CsCl-type AgLi (space group #221) | MACE-MPA-0 (machine-learned potential) (remark: without LO-TO splitting) | highest-frequency Γ mode without LO–TO splitting: 298 cm^-1
AcFeO6Cl (space group #149) | SevenNet-0 (machine-learned potential) (remark: without LO-TO splitting) | highest-frequency Γ mode without LO–TO splitting: 613 cm^-1